Calculated properties

In_5 cluster adsorbed on the α-cristobalite SiO2(101) surface at a coverage of 4.9 single silanols/nm², lowest flat-lying form / r2SCAN+rVV10 (remark: the flat form isn't level) / shortest In-In distance within the cluster 2.83 Å / shortest distance to a surface O atom 2.61 Å / net Bader charge on the cluster 0.29 e / net Hirshfeld spin moment on the cluster 0.9 μB / adhesion energy against the free cluster frozen in this shape (positive if bound) 1.41 eV